Computed values

Ru₂Al₃ (I4/mmm), free-standing 0.44 nm diameter [110] nanowire, Al₃Ru₂ per period, 5 atoms in total by RPBE on rescaled r2SCAN geometries (remark: this method missed its lab check on elements' work functions) → work function 4.30 eV
Sn at the coherent Ir(111)/Ru(0001) interface, Γ = 1/0.77 atoms/nm², 1:1 interface supercell, twisted by 0°, Ru lattice strained 0.5% and 0.5% by RPBE (remark: the same calculation in r2SCAN missed its lab check; an idealized interface, with no sites tried inside the Ru; the conductor would break within itself first) → Rice-Wang change in the work of separation per solute atom (negative if embrittling) (solute on the Ir fracture surface) -2.09 eV
2 H at a regular Ge–Ge bond near the interface of GeO₂ on Ge(001) [model 2], 0.0 Å on the germanium side of interface no. 1 by DFT-r2SCAN (remark: one site in one model; the defect moves or rebonds away from this site; not checked against measurements) → binding energy (positive if bound) relative to 2 separate atoms of interstitial H 8.6 Å into the Ge (Fermi level at the VBM of Ge) 2.99 eV, binding energy (positive if bound) relative to 2 separate atoms of interstitial H 8.6 Å into the Ge (Fermi level at mid-gap of Ge) 3.25 eV, binding energy (positive if bound) relative to 2 separate atoms of interstitial H 8.6 Å into the Ge (Fermi level at the CBM of Ge) 3.16 eV
InN (0001̄) face covered with adsorbed hydrogen, reaction GaCl(g) + H* → GaHCl* (insertion in a surface bond) at a surface N atom, three-quarters of the surface atoms H-terminated, A = 1.30 nm² per cell by HSE06-D3(BJ)//r2SCAN+rVV10 (remark: not checked against measurements) → adsorption energy before reaction (negative if bound) -1.88 eV, reaction energy (from the separated reactants to the product) -0.87 eV
molybdenum phosphide (P6̄m2), WC prototype, fully relaxed shear in the (0001)[11̄00] slip system by DFT-r2SCAN → true shear stress (at 19.2% shear strain) 21.6 GPa, true shear stress (at 21% shear strain) 20.8 GPa
Cu at the Σ3 (112)[1-10] symmetric tilt grain boundary in fcc Rh, 1.41 solute atoms per nm² by DFT-r2SCAN (remark: this method missed its lab check) → segregation energy from its most stable site in bulk Rh (negative if bound) (most stable site) -0.15 eV
zinc-blende SiGe (F-43m), vanadium (V, which isn't a vacancy) on Si's site, an ordered alloy, charge -1, spin 1, about Td symmetry, nucleus: V with 4 Ge at 2.47 Å, part of the defect and with the most spin by DFT-HSE06 (remark: transition-metal guests' couplings missed their lab check; the orbital term is left out, and may be large) → isotropic ⁵¹V hyperfine coupling a -40.3 MHz, axial ⁵¹V hyperfine coupling b (A∥ = a + 2b) 0.00 MHz
rhombohedral perovskite lanthanum aluminate, interstitial nickel by DFT-HSE06 → distance from the Ni atom to its nearest neighbour, O (charge +2) 1.83 Å, distance from the Ni atom to its nearest neighbour, O (charge +1) 1.96 Å, distance from the Ni atom to its nearest neighbour, O (charge 0) 1.93 Å
reaction Ir(MeCp)(chd)* → Ir(cyclo[C(CH2)CHCHCHCH])(chd)* + H* on Ir(211) precovered with 1.6 (MeCp) per nm², 1.82 nm² cell, chd: 1,3-cyclohexadiene by harmonic transition-state theory on r2SCAN+rVV10//rev-vdW-DF2 (remark: the same calculation in rev-vdW-DF2 missed its lab check on clean surfaces' barriers; may be too fast, as any rise to the separated fragments isn't counted) → log10 of the reaction probability per collision from the gas (300 °C, if the layer doesn't block it) 0.0
amorphous gallium zinc oxide with an atomic Ga:Zn ratio of 2:1, O atom (bonded to 2 Ga and 1 Zn; to 2 Ga and 2 Zn without the defect; 2.87 Å from the defect) at an O vacancy (charge +2; the missing O was bonded to 3 Ga; nearest metals Ga at 2.7 Å, Ga at 2.7 Å, Ga at 3.3 Å, Zn at 3.3 Å and Ga at 3.3 Å) by HSE06 on r2SCAN geometries (remark: such values missed their lab check; a learned potential made the glass) → quadrupole coupling C_Q of ¹⁷O 4.35 MHz
theta-alumina, nitrogen-hydrogen pair (N_O–Hᵢ), charge state -1, total spin 1/2, O site with CN = 3 (avg. O–Al 1.83 Å), point group ≈ Cs by r2SCAN on HSE06 geometries (remark: this charge is never the stable one) → net spin on all the Al atoms 0.34 electrons, net spin on all the H atoms 0.26 electrons, net spin on all the N atoms 0.12 electrons, net spin on all the O atoms 0.27 electrons
Ga3AlP4 (P-43m), K on Ga's site, an ordered alloy, with the pure elements as reservoirs by rev-vdW-DF2 with HSE06 band edges (remark: not converged with the cell's size; not checked against measurements) → formation energy with Fermi level in mid gap 3.70 eV, most stable charge with Fermi level in mid gap -1 e
gas-phase ligand exchange TiH(N(CH3)2)2Cl + SiH4 → TiH2(N(CH3)2)2 + SiH3Cl by ωB97M-V//ωB97X-D3(BJ) (remark: not checked against measurements) → reaction enthalpy at 298 K 125.3 kJ/mol, Gibbs energy of reaction at 100 °C and 1 bar 118.4 kJ/mol, Gibbs energy of reaction at 200 °C and 1 bar 116.5 kJ/mol, Gibbs energy of reaction at 300 °C and 1 bar 114.4 kJ/mol, Gibbs energy of reaction at 400 °C and 1 bar 112.4 kJ/mol
rutile (titanium dioxide), aluminum substitutional on titanium, spin-polarized, total moment 1 μB at charge state 0 and 0 μB at charge state -1 by DD-r2SCAN (remark: depends on the cell's size; from an extrapolated curve; such barriers missed their lab check, and real ones can be far lower) → Marcus capture barrier (electron capture at charge 0) 0.57 eV
GaMe3 adsorbed on fluorinated MgO(111), with 13.1 bridging F per nm², molecular adsorption, coverage 1.09 nm⁻² by HSE06-D3//r2SCAN+rVV10 (remark: not checked against measurements) → adsorption energy (negative if bound) -0.60 eV
gas-phase proton-transfer reaction RuOF₃I + HI → RuOF₂I₂ + HF by ωB97M-V//ωB97X-D3(BJ) → Eckart tunneling factor at the highest transition state (100 °C) 1.5, Eckart tunneling factor at the highest transition state (200 °C) 1.3, Eckart tunneling factor at the highest transition state (300 °C) 1.2, Eckart tunneling factor at the highest transition state (400 °C) 1.1
borophosphosilicate glass (Si₂₈B₆P₄O₇₅, B:P:Si = 3:2:14), reaction Si-O + HCl → Si-Cl + H-O of one molecule with one Si-O bond, lowest-lying among such bonds considered by r2SCAN+rVV10 (remark: this method missed its lab check on reaction energies; the glass is a bond-switching model) → reaction energy (from the free gas and the empty glass, negative if favourable) -0.30 eV
ordered GeSe₀.₇₅S₀.₂₅ (P1̄), silver substitutional on germanium, ordered alloy, Wyckoff position 2i with 1 S and 2 Se neighbors at an average distance of 2.53 Å by DD-RSH-CAM (remark: this charge state isn't settled) → distance from the Ag atom to its nearest neighbour, S (charge -1) 2.53 Å, displacement of the Ag atom from the lattice site (charge -1) 0.29 Å
amorphous In-Ga-Zn-O (In:Ga:Zn = 5:1:6), O atom (bonded to 2 In and 2 Zn at 2.02 to 2.13 Å), defect-free, melt-quenched sample 7 by HSE06 on r2SCAN geometries (remark: such values missed their lab check; a learned potential made the glass) → quadrupole coupling C_Q of ¹⁷O 3.22 MHz
antipolar orthorhombic (Pbca) HfO2 with Cr on 12.5% of the cation sites and compensating vacancies on 3.12% of the O sites, stress-free, one quasi-random Hf28Cr4O62 cell by r2SCAN+rVV10 → volume per cation site 32.35 Å³, net spin moment of the cell (from a start with parallel spins) 12 μB
substrate-free HfO₂ film 6 cation layers thick, cut parallel to the (001) plane of the antipolar Pbca crystal, bare surfaces, (hkl) referred to 10.0 × 5.2 × 5.0 Å, 1 Ti-for-Hf substitution per 52 Å² cell, dopants in the second cation layer by LDA on r2SCAN+rVV10 geometries (remark: the same calculation in r2SCAN+rVV10 missed its lab check) → segregation energy from the film's middle (negative if favorable) -0.047 eV per Ti
Sn on Ga's site with added F near the interface of amorphous HfO2 on amorphous InGaZnO4, 1.1 Å into the amorphous InGaZnO4 from interface 1 by DFT-HSE06 (remark: one site in one model; a lower state of another sort isn't counted; includes a wider rearrangement of the stack; not checked against measurements) → binding energy (positive if bound) relative to a free F atom (charge +1 before and after) 2.50 eV, binding energy (positive if bound) relative to a free F atom (Fermi level at the CBM of amorphous InGaZnO4) 3.64 eV
monoclinic gallium oxide, lithium substitutional on gallium, charge -2, at a 6-fold site of Ga, Cs symmetry, atom: the defect's Li, with 6 O as neighbours by HSE06 at r2SCAN's lattice → single-atom (Einstein) wavenumber (stiffest axis, with all other atoms held) 395 cm-1
amorphous In-Ga-Zn-O (In:Ga:Zn = 3:1:2), metal with a share of the trapped electrons at an O vacancy holding one H (charge -1; with two electrons trapped on metals) by LAK ΔSCF on r2SCAN geometries (remark: not checked against measurements; a learned potential made the glass; without the cell's charged background, about 0.2 eV higher per unit of positive charge; most sites may ionize in a larger cell; some sites aren't minima in HSE06; most sites are probably less stable than at charge +1) → core-level Ga 2p binding-energy shift (relative to its element's mean in the defect-free film, mean over 6 sites where that is Ga) -0.61 eV, core-level Ga 2p binding-energy shift (relative to its element's mean in the defect-free film, lowest of 6 sites where that is Ga) -0.87 eV, core-level Ga 2p binding-energy shift (relative to its element's mean in the defect-free film, highest of 6 sites where that is Ga) -0.40 eV
wurtzite GaN (P63mc), Cd on Ga's site next to interstitial F, charge -1, spin 1/2, about C1 symmetry, nucleus: F with 3 Ga at 1.99 to 2.17 Å, 1 N at 2.24 Å and 1 Cd at 2.37 Å, part of the defect, 2.24 Å from the atom with the most spin by r2SCAN on HSE06 geometries → net spin on the atom (in its Voronoi cell) 0.045 electrons
nitrided SiO₂ on (001) silicon, O atom (bonded to 2 Si at 1.64 to 1.65 Å with an angle of 127°; 2.8 Å from the defect's centre; 1.9 Å into the amorphous SiO2 from the interface) at a Si dangling bond (backed by three Si) with added OH (charge 0; 0.1 Å into the Si from the interface) in a stack by PBEsol ΔSCF on HSE06 geometries (remark: atoms' shifts narrowly missed their lab check; one small model of the interface) → core-level O 1s binding-energy shift (relative to the mean line inside the amorphous SiO2 without the defect) 0.15 eV, initial-state part of the O 1s shift (relative to the mean line inside the amorphous SiO2 without the defect) 0.50 eV, final-state (screening) part of the O 1s shift (relative to the mean line inside the amorphous SiO2 without the defect) -0.35 eV
antipolar Pbca-Hf₀.₅Zr₀.₅O₂ with 6.25% of the host cations replaced by germanium and 6.25% by cerium, fully relaxed, single Hf₁₄Zr₁₄Ge₂Ce₂O₆₄ SQS by r2SCAN+rVV10 → effective coordination number of Ce 6.6, mean bond length of Ce 2.262 Å, effective coordination number of O 3.3, mean bond length of O 2.128 Å
interstitial H near the interface of nitrided SiO2 on the polar faces of 4H-SiC, 4.7 Å into the 4H-SiC from interface 2, the C face, (000-1), of 4H-SiC against nitrided SiO2, bonded to 1 C at charge +1, bonded to 4 Si at charge -1 by HISS (remark: one site in one model; a metastable level in HSE06; the same calculation in HSE06 missed its lab check) → transition level above valence band of 4H-SiC (+1/0) 2.73 eV
OH-terminated m-ZrO₂(1̄11) (4.5 bridging OH nm⁻²), surface Zr atom (bonded to 6 O, and to Cl of the adsorbate; 1.6 Å below the adsorbate-free surface's top heavy atom; one of 2 alike) beside intact adsorbed BCl3, areal coverage of 0.75 per square nanometer by r2SCAN ΔSCF on r2SCAN+rVV10 geometries (remark: its lab check passed, but had no case like this; its calibration, in a metal, may not carry over; a bond of the surface opens; less sure for a transition metal in a compound) → core-level Zr 3d5/2 binding energy (from the vacuum level of the adsorbate-free surface, calibrated to one measured line) 186.30 eV
hexagonal germanium dioxide, fluorine-silicon pair (F_O–Si_Ge), net charge +1 e by DFT-r2SCAN → Bader charge of Ge (one atom 4.3 Å from the defect's centre) 2.54 e, Bader charge of O (one atom 5.1 Å from the defect's centre) -1.25 e, Bader charge of Ge (one atom 5.2 Å from the defect's centre) 2.54 e, Bader charge of Ge (one atom 5.3 Å from the defect's centre) 2.49 e, Bader charge of Ge (one atom 5.4 Å from the defect's centre) 2.49 e
diamond cubic Si (Fd-3m), Pt on Si's site next to Sb on Si's site, charge 0, spin 1/2, about Cs symmetry, nucleus: Pt with 3 Si at 2.30 to 2.33 Å and 1 Sb at 2.55 Å, part of the defect and with the most spin by r2SCAN on HSE06 geometries (remark: transition-metal guests' couplings missed their lab check; much of the isotropic part may be the PAW potential's error; the orbital term is left out, and may be large; in a test radical the isotropic part was over 25% off the all-electron value) → isotropic ¹⁹⁵Pt hyperfine coupling a -374 MHz
amorphous In-Ga oxide (In:Ga = 1:5), Ga atom (bonded to 4 O at 1.85 to 1.88 Å), defect-free, quenched sample 3 by DFT-r2SCAN (remark: such values missed their lab check; a learned potential made the glass) → quadrupole coupling C_Q of ⁷¹Ga -10.2 MHz, field-gradient asymmetry η 0.65